Calculated properties

| Crystal | Space group | Method | Result |
|---|---|---|---|
| Ca3CuGa3 | C2/m | DFT-r2SCAN | interband ε2 at 3 eV 7.0; interband ε2 at 5 eV 5.4 |
| tetragonal CaPd₄As₃ | P4/mmm | DFT-r2SCAN | interband ε2 at 3 eV 9.3; interband ε2 at 5 eV 5.6 |
| cubic Tl₂CdMoF₆ | Fm3̄m | r²SCAN+U | interband ε2 at 3 eV 0.50; interband ε2 at 5 eV 0.07 |
| tetragonal Ca₂Pd₄InSi₃ | P4̄m2 | DFT-r2SCAN | interband ε2 at 3 eV 3.8; interband ε2 at 5 eV 6.0 |
| tetragonal Ca₂Pd₅Cu₂Ge | P4/mbm | DFT-r2SCAN | interband ε2 at 0.5 eV 60; interband ε2 at 0.75 eV 38; interband ε2 at 1 eV 27; interband ε2 at 1.25 eV 20; interband ε2 at 1.5 eV 23; interband ε2 at 2 eV 20 |
| Sc6Rh5Ag | Immm | DFT-r2SCAN | interband ε2 at 3 eV 7.0; interband ε2 at 5 eV 12 |
| Sc2RhAu6 | C2/m | DFT-r2SCAN | interband ε2 at 0.5 eV 67; interband ε2 at 0.75 eV 43; interband ε2 at 1 eV 31; interband ε2 at 1.25 eV 25; interband ε2 at 1.5 eV 21; interband ε2 at 2 eV 22 |
| Ca2Rh4CuAs3 | P-4m2 | DFT-r2SCAN | interband ε2 at 3 eV 9.3; interband ε2 at 5 eV 5.7 |
| monoclinic Y₃PtAl₃ | C2/m | DFT-r2SCAN | interband ε2 at 3 eV 8.1; interband ε2 at 5 eV 8.6 |
| CaYCu3 | Cmcm | DFT-r2SCAN | interband ε2 at 0.5 eV 78; interband ε2 at 0.75 eV 56; interband ε2 at 1 eV 39; interband ε2 at 1.25 eV 27; interband ε2 at 1.5 eV 17; interband ε2 at 2 eV 8.5 |
| tetragonal VFeCo₂ | P4/mmm | DFT-r2SCAN | interband ε2 at 0.5 eV 23; interband ε2 at 0.75 eV 26; interband ε2 at 1 eV 28; interband ε2 at 1.25 eV 39; interband ε2 at 1.5 eV 42; interband ε2 at 2 eV 43 |
| rhombohedral Ag₃SnTe₃ | R3̄ | r²SCAN+rVV10 | interband ε2 at 3 eV 16; interband ε2 at 5 eV 6.2 |
| tetragonal Sc₅MgPt₄ | P4/mmm | DFT-r2SCAN | interband ε2 at 0.5 eV 57; interband ε2 at 0.75 eV 27; interband ε2 at 1 eV 28; interband ε2 at 1.25 eV 19; interband ε2 at 1.5 eV 13; interband ε2 at 2 eV 9.6 |
| monoclinic Y₄AgSe₂S | P2/m | DFT-r2SCAN | interband ε2 at 0.5 eV 36; interband ε2 at 0.75 eV 27; interband ε2 at 1 eV 27; interband ε2 at 1.25 eV 18; interband ε2 at 1.5 eV 13; interband ε2 at 2 eV 9.4 |
| TmAuIn | P-62m | DFT-r2SCAN | interband ε2 at 0.5 eV 11; interband ε2 at 0.75 eV 8.8; interband ε2 at 1 eV 26; interband ε2 at 1.25 eV 41; interband ε2 at 1.5 eV 41; interband ε2 at 2 eV 19 |
| Sc3RhPdGa3Ge | P-6 | DFT-r2SCAN | interband ε2 at 3 eV 16; interband ε2 at 5 eV 8.1 |
| tetragonal RhIrIn₄ | P4/mmm | DFT-r2SCAN | interband ε2 at 0.5 eV 9.6; interband ε2 at 0.75 eV 7.3; interband ε2 at 1 eV 8.0; interband ε2 at 1.25 eV 6.4; interband ε2 at 1.5 eV 5.7; interband ε2 at 2 eV 5.5 |
| tetragonal La₂Au₃Zn₄Ga | P4̄m2 | DFT-r2SCAN | interband ε2 at 3 eV 9.6; interband ε2 at 5 eV 8.0 |
| Mg2TiPd9 | P4/mmm | DFT-r2SCAN | interband ε2 at 3 eV 16; interband ε2 at 5 eV 5.0 |
| hexagonal LaIr₄Zn | P6̄m2 | DFT-r2SCAN | interband ε2 at 0.5 eV 92; interband ε2 at 0.75 eV 65; interband ε2 at 1 eV 52; interband ε2 at 1.25 eV 51; interband ε2 at 1.5 eV 33; interband ε2 at 2 eV 23 |
| tetragonal LaMgRu₂Ge₂ | P4mm | DFT-r2SCAN | interband ε2 at 3 eV 11; interband ε2 at 5 eV 11 |
| BaAu4Ge2 | C2/m | DFT-r2SCAN | interband ε2 at 0.5 eV 34; interband ε2 at 0.75 eV 34; interband ε2 at 1 eV 27; interband ε2 at 1.25 eV 28; interband ε2 at 1.5 eV 22; interband ε2 at 2 eV 21 |
| hexagonal Y₃Pt₂ZnIn₃ | P6̄2m | DFT-r2SCAN | interband ε2 at 3 eV 14; interband ε2 at 5 eV 6.7 |
| tetragonal V₅CrGa₂ | I4/mmm | DFT-r2SCAN | interband ε2 at 0.5 eV 19; interband ε2 at 0.75 eV 46; interband ε2 at 1 eV 50; interband ε2 at 1.25 eV 45; interband ε2 at 1.5 eV 38; interband ε2 at 2 eV 33 |
| tetragonal Cu₆SnWS₈ | P4̄m2 | DFT-r2SCAN | interband ε2 at 0.5 eV 0.63; interband ε2 at 0.75 eV 2.2; interband ε2 at 1 eV 12; interband ε2 at 1.25 eV 15; interband ε2 at 1.5 eV 10; interband ε2 at 2 eV 9.7 |
| tetragonal SrSc₂Ni₃ | P4/mmm | DFT-r2SCAN | interband ε2 at 0.5 eV 45; interband ε2 at 0.75 eV 33; interband ε2 at 1 eV 26; interband ε2 at 1.25 eV 23; interband ε2 at 1.5 eV 13; interband ε2 at 2 eV 9.7 |
| orthorhombic Mg₆Ag₅Au | Cmmm | DFT-r2SCAN | interband ε2 at 0.5 eV 28; interband ε2 at 0.75 eV 23; interband ε2 at 1 eV 16; interband ε2 at 1.25 eV 11; interband ε2 at 1.5 eV 13; interband ε2 at 2 eV 18 |
| trigonal SrMgPd₂Ge₂ | P3̄m1 | DFT-r2SCAN | interband ε2 at 0.5 eV 19; interband ε2 at 0.75 eV 33; interband ε2 at 1 eV 23; interband ε2 at 1.25 eV 15; interband ε2 at 1.5 eV 11; interband ε2 at 2 eV 11 |
| hexagonal CaCu₂Ga | P6₃/mmc | DFT-r2SCAN | interband ε2 at 0.5 eV 13; interband ε2 at 0.75 eV 7.8; interband ε2 at 1 eV 8.2; interband ε2 at 1.25 eV 13; interband ε2 at 1.5 eV 11; interband ε2 at 2 eV 4.4 |
| LiMg2In3 | Cmmm | DFT-r2SCAN | interband ε2 at 3 eV 11; interband ε2 at 5 eV 1.4 |
| rhombohedral Zr₂AlC | R3̄m | DFT-r2SCAN | interband ε2 at 0.5 eV 21; interband ε2 at 0.75 eV 26; interband ε2 at 1 eV 26; interband ε2 at 1.25 eV 21; interband ε2 at 1.5 eV 19; interband ε2 at 2 eV 19 |
| cubic WMn₄Ru | F4̄3m | DFT-r2SCAN | interband ε2 at 0.5 eV 72; interband ε2 at 0.75 eV 58; interband ε2 at 1 eV 54; interband ε2 at 1.25 eV 57; interband ε2 at 1.5 eV 54; interband ε2 at 2 eV 38 |